Calculated properties

diamond cubic Si, Zn on a lattice site next to Zn on a lattice site (Zn(Si)–Zn(Si)), charge -1, spin 1/2, about C2h symmetry, nucleus: Si with 4 Si at 2.36 Å, 3.84 Å from the atom with the most spin, mean of 4 alike by r2SCAN on HSE06 geometries (remark: probably depends on the cell's size; the isotropic part lacks core polarization) => isotropic ²⁹Si hyperfine parameter A_iso -5.04 MHz, anisotropic ²⁹Si hyperfine constant b (A∥ = a + 2b) -1.74 MHz